Simulation summary

Within DFT-HSE06, Cd substituting for Al in Sc2Co3Al (space group R-3m) (1 in 4) is found to have a spin polarisation near the Fermi level of -2.22 %, a total magnetization of the cell of 17.54 μB and a largest local magnetic moment (spin contribution) of 1.948 μB.
Within DD-RSH-CAM, Ce at the Ti position (CeTi) in macedonite (TiPbO3) (1/8 substitution) is found to have a calculated maximum bandgap in the neighbourhood of the Fermi energy of 3.866 eV and a calculated HOMO-LUMO gap of 3.866 eV.